bond-breaking attack by aqueous HF, with H3O⁺ present, on the Zr–O bond of the Zr-silicate model cluster Zr(OSiH3)2(OH)–OSiH3, reactants plus 3 explicit H2O, preformed etchant complex conc. 1 M, incoming group attaches to the metal first by LC-ωPBE-D3(BJ)/SMD//B3LYP-D4 (remark: this method missed its lab check; the metal has fewer neighbors than in many solids, so may react far more easily than its film; the metal may hold too few waters; ωB97M-V's barriers on metals are below measured ones; forms with a further bridge, which can be much lower, were left out) -> largest free energy barrier at 25 °C measured from the reactants or any preceding minimum 35.1 kJ/mol, common logarithm of the transition-state theory (TST) rate per bond per second with 1 molar pre-associated etchant at 25 °C 6.6
free-standing slab model of the anatase (I41/amd) TiO2 (101) surface containing 6 cation layers, 2×1 cell, bare, doped with 1 N for O and 1 F for O per 39 Å² cell, dopants in the second cation layer by r²SCAN+rVV10 (remark: not checked against measurements) -> mean change on doping in the bond vectors of cation layer 1, counted from the face near the dopants 0.06 Å, mean change on doping in the bond vectors of cation layer 2, counted from the face near the dopants 0.12 Å, mean change on doping in the bond vectors of cation layer 3, counted from the face near the dopants 0.06 Å, mean change on doping in the bond vectors of cation layer 4, counted from the face near the dopants 0.03 Å, mean change on doping in the bond vectors of cation layer 5, counted from the face near the dopants 0.01 Å, mean change on doping in the bond vectors of cation layer 6, counted from the face near the dopants 0.01 Å
Pt diffusion along the Cu(111)/β-Si3N4(0001) coincidence interface, lattices matched 9:1 by surface cells, in-plane rotation 0°, Si3N4 lattice strained to fit by -0.3% and -0.3% by DFT (r2SCAN) (remark: this method missed its lab check; an idealized interface) -> E_seg relative to the most stable bulk Cu site (negative = bound) -0.17 eV
amorphous InGaZnO_x (In/Ga/Zn molar ratio 5/1/6), O atom (of those within 4 Å) whose 1s level changes most at an O vacancy (charge +2) by r²SCAN with half a core hole (remark: such values missed their lab check; a learned potential made the glass; some sites aren't minima in HSE06; some sites include a lasting rearrangement of the glass) -> mean of 28 site-resolved O K-edge NEXAFS onsets (threshold of 0.25 Mb, spectra broadened by 1 eV and calibrated to the experimental peak of ZnO) 531.26 eV, min E_onset of the O K edge (28 sites, σ_abs = 0.25 Mb, broadening 1 eV, aligned to exp. ZnO peak) 530.13 eV, maximum O K-edge absorption onset over 28 sites (cross-section threshold 0.25 Mb, 1 eV broadening, calibrated to the measured ZnO peak) 532.18 eV, standard deviation (1σ) of the O K-edge absorption onset over 28 sites 0.52 eV, ⟨E_onset⟩ of O K-edge XAS over the 3 sites bound to 2 In and 1 Zn (σ = 0.25 Mb, 1 eV smearing, energy scale set by the measured ZnO peak) 530.94 eV, site-averaged O K-edge XANES onset energy (3 sites with 4 In nearest neighbors, 0.25 Mb cross-section criterion, 1 eV broadening, energy scale aligned with the measured ZnO peak) 530.67 eV
aqueous conversion of [Cu(C5H10NO2S)(H2O)3]⁺ (octahedral, doublet, ligand bound by 1 amine N, 1 carboxyl O and 1 thioether S) to [Cu(C5H10NO2S)(H2O)4]⁺ (octahedral, doublet, ligand bound by 1 amine N and 1 carboxyl O), balanced by liquid water; ligand, in any protonation state: L-methioninate by LC-ωPBE-D3(BJ)/SMD//B3LYP-D4 with no outer waters (remark: not checked against measurements) -> ΔG⦵ at 25 °C 26.4 kJ/mol
amorphous gallium-zinc oxide (1:2 Ga:Zn), Zn atom (bonded to 4 O; to 3 O without the defect; 3.16 Å from the defect) at interstitial H (charge +1; as a hydroxyl; nearest metals Zn at 2.4 Å, Zn at 2.5 Å, Zn at 2.6 Å, Zn at 3.2 Å and Zn at 3.2 Å) by DFT (r2SCAN) (remark: not checked against measurements; a learned potential made the glass; without the cell's charged background, about 0.2 eV higher per unit of positive charge; with the core hole its sign may differ) -> initial-state Zn 1s core-level binding energy shift relative to the Zn average in the defect-free film 0.21 eV, defect-induced initial-state shift in the Zn 1s binding energy of the same atom -0.21 eV
Si(100)-(2×1):H surface (one H per dimer atom) after substitution of I for H at 1.7 sites/nm², recoil ejection of I from the surface, single recoil event of 4.348 eV, outermost I knocked outward at 0° to the surface normal, 1 I-Si bond to the substrate, 1.18 nm² supercell at 0 K by r²SCAN molecular dynamics -> net potential-energy increase ΔE_p after 20.59 fs 0.56 eV, net potential-energy increase ΔE_p after 42.59 fs 1.33 eV, net potential-energy increase ΔE_p after 71.19 fs 2.28 eV, net potential-energy increase ΔE_p after 104.19 fs 3.03 eV, net potential-energy increase ΔE_p after 150.39 fs 3.30 eV
pristine (0001) facet of Re, ordered monolayer of the thiol C18H38S (R-SH → RS* + ½ H2, R = octadecyl) by BEEF-vdW on rev-vdW-DF2 geometries (remark: this kind of calculation missed its lab check) -> packing density with the lowest energy per molecule among 3.81, 4.36 and 5.08 3.81 molecules/nm²